- ZnSnO₃ (amorphous), reaction Sn-O + NH3 → Sn-NH2 + H-O of one molecule with one Sn-O bond, single typical site, bond length 2.06 Å, first shell of target Sn: 6 O, of leaving O: 2 Zn and 2 Sn, angles to the bond at O: 91°, 98°, 104°: r2SCAN+rVV10 (remark: this method missed its lab check on reaction energies; a learned potential made the glass; other bonds change too; the search is unsure in glasses with a metal; the attacked bond doesn't fully break; includes a lasting rearrangement of the glass) reaction free energy (25 °C, 1 bar of each gas) 1.99 eV, reaction free energy (400 °C, 1 bar of each gas) 2.67 eV, reaction free energy (900 °C, 1 bar of each gas) 3.55 eV
- hydrogenated amorphous silicon, with 10% H (modelled as H12Si108), reaction Si-H + CH3OH → Si-OCH3 + H2 of one molecule with one Si-H bond, at one 1.49 Å bond picked for a low product, with the attacked Si bonded to 1 H and 3 Si, and the leaving H to 1 Si: r2SCAN+rVV10 (remark: this method missed its lab check on reaction energies; a learned potential made the glass; some cells of the glass have a lower form) ΔG_r (byproduct removed to the gas phase, T = 25 °C, p_i = 1 bar for every gas) -0.77 eV, ΔG_r (byproduct removed to the gas phase, T = 400 °C, p_i = 1 bar for every gas) -0.60 eV, ΔG_r (byproduct removed to the gas phase, T = 900 °C, p_i = 1 bar for every gas) -0.42 eV